{"compound": "N_O defect in melt-quenched amorphous InGaZnO4 (quench rate: 270 K/ps)", "system": "on the oxygen site formerly bound to gallium at 1.90 Å, zinc at 1.98 and 2.05 Å and indium at 2.19 Å, Fermi energy at the conduction band edge, with respect to ½N2 and ½O2", "method": "DD-PBE0", "remark": "a learned potential made the glass; not checked against measurements, and a related check on crystals missed; one site in one model", "ΔEf (charge +1) [eV]": 6.02, "ΔEf (charge -1) [eV]": 3.55}
{"compound": "OH-terminated SiO2(101) (α-cristobalite, single silanols, 4.9 OH nm⁻²)", "system": "etch step (*O)Si(OH)3 + HF(g) → *OH + SiF(OH)3(g) (HF breaking the last Si-O back bond; once the site has reacted with 2 H2O), simulation cell of 1.63 nm²", "method": "r2SCAN+rVV10", "length of the newly formed O–H bond in the product [Å]": 0.97}
{"compound": "CO-precovered Ru(0001) (7.9 CO per nm²) with adsorbed RuO4", "system": "in-plane cell area 1.02 nm²", "method": "rev-vdW-DF2", "remark": "this method missed its lab check on clean surfaces; a bond is so stretched that an adsorbate may be little more than its pieces; an adsorbed state may be short-lived; it may split as it lands; a ligand has nearly left the adsorbed molecule", "chemisorption or physisorption energy (negative if bound) [eV]": -3.59, "adsorption energy difference from the bare surface (positive if weaker) [eV]": 1.11}
{"compound": "LuPd2Si", "space_group": "Pnma, no. 62", "system": "r2SCAN-relaxed structure, c < b < a", "method": "r2SCAN + spin-orbit coupling", "G/A (ballistic) across (001) [×10¹⁵ S/m²]": 0.195, "G/A (ballistic) across (100) [×10¹⁵ S/m²]": 0.220, "G/A (ballistic) across (010) [×10¹⁵ S/m²]": 0.345, "G/A (ballistic) across (110) [×10¹⁵ S/m²]": 0.281, "G/A (ballistic) across (101) [×10¹⁵ S/m²]": 0.212, "G/A (ballistic) across (011) [×10¹⁵ S/m²]": 0.253}
{"compound": "(Y, Li) co-doped rutile TiO2 (2 Ti-site Y and 2 interstitial Li in 8 f.u.)", "system": "lowest arrangement found, stress-free, space group Ima2, the ideal rutile cell's axes a ≤ b", "method": "PBEsol on r2SCAN+rVV10 geometries", "remark": "not checked against measurements", "⟨Z*aa⟩ of O [e]": -2.61, "mean Born effective charge Z*bb of O [e]": -2.61, "mean O Born charge Z* parallel to the c axis [e]": -2.88, "⟨Z*aa⟩ of Li [e]": 1.12, "mean Born effective charge Z*bb of Li [e]": 1.12, "mean Li Born charge Z* parallel to the c axis [e]": 0.94}
{"compound": "amorphous 1:1:2 indium-gallium-zinc oxide", "system": "H that isn't a hydroxyl's at interstitial H (charge 0; with a neutral H atom or a hole on O)", "method": "LAK on r2SCAN geometries", "remark": "a learned potential made the glass; such forms are almost never the stable ones; some sites aren't minima in HSE06; most sites ionize in HSE06", "¹H hyperfine Fermi contact term (10-site average) [MHz]": 747, "min a_iso(¹H) over 10 sites [MHz]": 231, "highest isotropic hyperfine constant a_iso of ¹H across 10 sites [MHz]": 1081, "site-to-site variation in the isotropic ¹H hyperfine coupling (1σ, 10 sites) [MHz]": 240, "isotropic ¹H hyperfine coupling (mean over the 3 sites where it's bonded to 1 Zn) [MHz]": 1006, "isotropic ¹H hyperfine coupling (mean over the 4 sites where it's bonded to 2 Zn) [MHz]": 688}
{"compound": "N replacing O near the interface of an amorphous Al2O3 layer on amorphous InGaZnO4", "system": "within non-crystalline InGaZnO4, 2.5 Å from interface no. 1", "method": "HSE06 hybrid DFT", "remark": "one site in one model; the glass itself may hold the carrier; includes a wider rearrangement of the stack; its depth differs with its charge; this method missed its lab check", "Et − Ev (+3/+1), a-InGaZnO4 [eV]": 1.77}
{"compound": "3C-SiC", "space_group": "F-43m, no. 216", "system": "oxygen at the carbon position, lowest-energy configuration for each charge state", "method": "DD-r2SCAN", "remark": "not checked against measurements", "one third of the trace of the isotropic elastic dipole tensor, Tr(P)/3, in the +2 charge state with the Fermi energy at the valence-band edge (positive if the defect expands the lattice) [eV]": -2.4}
{"compound": "one Ag atom on a free-standing trigonal-prismatic (1H) MoS2 monolayer missing two adjacent S atoms from its upper face", "system": "TS for passing through the sheet", "method": "r2SCAN+rVV10", "height relative to the layer mid-plane (negative below) [Å]": 0.44, "Bader charge of Ag [e]": 0.05, "μ_Ag (Hirshfeld) [μB]": 0.04, "total magnetic moment [μB]": 1, "shortest Ag–S interatomic distance [Å]": 2.45, "shortest Ag–Mo interatomic distance [Å]": 2.60}
{"compound": "N dangling bond (backed by three Ga) with added H near the interface of SiO2 on the polar faces of Al0.25Ga0.75N", "system": "interface 2 (SiO2 on N-polar Al0.25Ga0.75N(000-1)), 1.1 Å into the Al0.25Ga0.75N", "method": "HSE06 hybrid DFT", "remark": "one site in one model; the defect moves or rebonds away from this site; a lower structure may be missing; not checked against measurements", "binding energy (positive if bound) relative to interstitial H 4.8 Å into the Al0.25Ga0.75N (Fermi level at the VBM of Al0.25Ga0.75N) [eV]": 0}
{"compound": "Hf0.5Zr0.5O2:Y (Pca2₁, 6.25% cation-site substitution, 1.56% of O sites vacant for charge balance)", "system": "(001) film, equibiaxial strain +2%, one SQS realization, cell contents Hf15Zr15Y2O63", "method": "DFT-LDA", "remark": "not checked against measurements", "mean static relative permittivity at constant strain": 24.7, "static dielectric constant normal to the film at fixed strain": 25.3, "tr(ε∞)/3": 5.24, "clamped static relative permittivity along a (long axis)": 21.4, "b-axis static k value at fixed strain": 27.4, "εc at fixed strain (static, polar axis)": 25.3}
{"compound": "interstitial H near SiO2-covered polar faces of GaN", "system": "z = 3.6 Å into the a-SiO2 from interface 2, GaN N face (000-1) against amorphous SiO2, coordination 1 O (q = +1) and 1 Ga (q = -1)", "method": "TASK", "remark": "one site in one model; includes a wider rearrangement of the stack; the same calculation in HSE06 missed its lab check", "thermodynamic charge transition level ε(+1/-1) referenced to the GaN valence band maximum [eV]": 2.52}
{"compound": "Mo", "space_group": "Im-3m", "system": "Ru on Mo's site at the 1/2⟨111⟩ 71° mixed dislocation, Burgers vector 1/2⟨111⟩, line along ⟨111⟩, glide plane (110), one defect per 8.1 Å of line", "method": "DFT (PBEsol)", "dNN(Ru) in the bulk [Å]": 2.72, "q_Löwdin(Ru), bulk [e]": 0.14}
{"compound": "hydroxylated α-Al2O3(0001) (15.3 bridging OH/nm²)", "system": "C atom (in a molecule with no bond to the surface; bonded to H and 2 C; one of 5 alike) of intact adsorbed aniline, at a coverage of 0.73/nm²", "method": "r2SCAN+rVV10", "d(C–H) [Å]": 1.08, "smallest bonded C–C distance [Å]": 1.39, "maximum bond distance r_max(C–C) [Å]": 1.40, "vertical distance above the highest heavy atom of the adsorbate-free surface [Å]": 3.1}
{"compound": "gas-phase dissociative ionization e⁻ + SnCl3(dmae) → SnCl3⁺ + dmae + 2 e⁻", "system": "dmae: 2-dimethylaminoethoxo", "method": "B2GP-PLYP-D3(BJ)//ωB97X-D3(BJ)", "remark": "not checked against measurements", "thermochemical threshold at 0 K [eV]": 12.57}
{"compound": "gas-phase reaction TiH(OiPr)3 → Ti(OiPr)2 + iPrOH", "method": "r2SCAN-D4//PBE0-D3(BJ)", "remark": "not checked against measurements; the saddle lies below the separated products; the program warned about an electronic state; the products need a change of spin", "HTS − H_reactants at 298 K, single step [kJ/mol]": 247.2}